First-principles data

We ran r2SCAN on Sr2CmOsO6 in P21/c and found that its electron effective mass m* is 0.63 m₀.

When LaAu2O4 in I41/a is calculated with r2SCAN, the electron effective mass m* is 6.40 m₀.

When PaPuGe2O8 in I-4m2 is calculated with r2SCAN, the electron effective mass m* is 26.00 m₀.

When Cs4HBr2F in P2/m is calculated with r2SCAN+rVV10, the electron effective mass m* is 0.67 m₀.

We ran r2SCAN on alpha-P3N5 in C2/c and found that its electron effective mass m* is 0.96 m₀.

We ran r2SCAN on AcNbO4 in I41/a and found that its electron effective mass m* is 3.50 m₀.

When BaSr7Ti8O24 in Pm-3m is calculated with r2SCAN, the electron effective mass m* is 0.70 m₀.

We ran r2SCAN+rVV10 on Ba4AsNI2 in P2/m and found that its electron effective mass m* is 0.51 m₀.

We ran r2SCAN on TmAcW2N6 in C2/c and found that its electron effective mass m* is 2.50 m₀.

We ran r2SCAN+rVV10 on Au3VSe4 in P-43m and found that its electron effective mass m* is 2.60 m₀.

We ran r2SCAN+rVV10 on K3BrCl2 in P-3m1 and found that its electron effective mass m* is 0.43 m₀.

We ran r2SCAN+U+rVV10 on MnSn2F6 in P-3m1 and found that its electron effective mass m* is 0.65 m₀.

We ran r2SCAN on CuFeSe2 in P-42m and found that its electron effective mass m* is 3.10 m₀.

We ran r2SCAN+rVV10 on BaAg2SnSe4 in I222 and found that its electron effective mass m* is 0.28 m₀.

When Cs2Sc2PaTe6 in C2/m is calculated with r2SCAN+rVV10, the electron effective mass m* is 1.30 m₀.

When ZrS2Br12 in R-3m is calculated with r2SCAN+rVV10, the electron effective mass m* is 0.41 m₀.